We ran DFT-HSE06 on BaMg2O3 in P-3m1 and found that its theoretical energy gap is 2.79 eV.
We ran r2SCAN+U on Fe4Ti2O9 in P1 and found that its shear modulus G is 73 GPa and its Young's modulus E is 195 GPa.
When C14H12N4S2F2 in P-1 is calculated with HSE06+D3, the theoretical energy gap is 3.90 eV.
We ran DFT-r2SCAN on Ca2NiGe2 in C2/m and found that its mean atomic volume is 20.7 Å3/atom.
When rock-salt zirconium monoboride is calculated with DFT-r2SCAN, the shear modulus G is 84.9 GPa and the Young's modulus E is 217 GPa.
We ran DFT-r2SCAN on zinc-blende GeSi in F-43m and found that its density ρ is 3.92 g/cm³, its decomposition energy ΔEd (compound minus competing phases) is 13 meV/atom and its cohesive energy of the solid is 4.26 eV atom⁻¹.
We ran DFT-r2SCAN on the (310) facet of Ba2Zn(PO4)2 in C2/m and found that its surface formation energy is 0.48 J m⁻².
We ran r2SCAN+rVV10 on CaPdSb in Pnma and found that its density ρ is 6.65 g/cm³, its decomposition energy ΔEd (compound minus competing phases) is -58 meV/atom, its cohesive energy of the solid is 4.17 eV atom⁻¹ and its total DOS at the Fermi energy is 0.44 per eV per atom.
We ran DFT-r2SCAN on Fe5B6 in Cmmm and found that its mean atomic volume is 7.8 Å3/atom.
We ran HSE06, with r2SCAN's spin-orbit correction and a shift set by hand on SbAs3Te6 in Cm (light: sun, lifetime: 1, gap: HSE06, bands: semilocal, shift: 0.19) (remark: with an input set by hand) and found that its theoretical absorber band gap in the cell is 0.75 eV.
When TiReSi in P-62m is calculated with DFT-r2SCAN, the formation energy per atom is -0.79 eV atom⁻¹.
We ran DFT-r2SCAN on LuPtIn in P-62m and found that its density ρ is 12.93 g/cm³, its cohesive energy of the solid is 5.22 eV atom⁻¹ and its total DOS at the Fermi energy is 0.673 per eV per atom.
When orthorhombic CaNbO3 is calculated with DFT-r2SCAN, the shear modulus G is 83 GPa and the Young's modulus E is 215 GPa.
When Ni3Rh in P63/mmc is calculated with DFT-r2SCAN, the density ρ is 10.07 g/cm³, the decomposition energy ΔEd (compound minus competing phases) is 24 meV/atom, the cohesive energy of the solid is 4.83 eV atom⁻¹ and the total DOS at the Fermi energy is 1.42 per eV per atom.
We ran DFT-r2SCAN on Fe3Co4Si in I4/mmm and found that its B0 is 209 GPa.
We ran DFT-HSE06 on P2-NaCoO2 in P63/mmc and found that its theoretical direct band gap is 4.18 eV.
When Ag2HgSiSe4 in I-42m is calculated with DFT-HSE06, the theoretical direct band gap is 0.96 eV.
When the (112) facet of ReRh2Pt2 in C2/m is calculated with DFT-r2SCAN, the surface formation energy is 2.12 J m⁻².
We ran r2SCAN+rVV10 on CsTb2Ag3Se5 in Cmcm (remark: 4f moments left out) and found that its total magnetic moment per atom is 0.00 μ_B/atom.
When manganese tetrafluoride (MnF4) in I41/a is calculated with derived from the RPA on the spins' coupling (on r2SCAN+U's orbitals) (remark: too small to rank the orders), the absolute RPA energy difference between the ferromagnetic state and the lowest-energy competing magnetic order is 4.6 meV per magnetic atom.
When wolframite indium tantalate in P2/c is calculated with QSGW with the vertex, the bandgap Eg (QSGW + vertex) is 6.54 eV and the vertex-corrected QSGW direct band gap is 6.74 eV.
When zinc-blende beryllium polonide is calculated with r2SCAN, quasi-harmonic to first order, the r²SCAN orientation-averaged coefficient of linear thermal expansion at 300 K is 9.2 10⁻⁶/K, the average linear thermal expansion coefficient from 300 to 1000 K calculated with r2SCAN is 10.7 10⁻⁶/K, the average Grüneisen parameter at 300 K (r2SCAN) is 0.98 and the isochoric temperature derivative of pressure at 300 K from r2SCAN is 1.36 MPa/K.
We ran DFT-r2SCAN on Ag2MgSiSe3S in Cm and found that its mean atomic volume is 24.2 Å3/atom.
When BaSi2-type strontium digermanide is calculated with DFT-r2SCAN, the theoretical energy gap is 0.62 eV.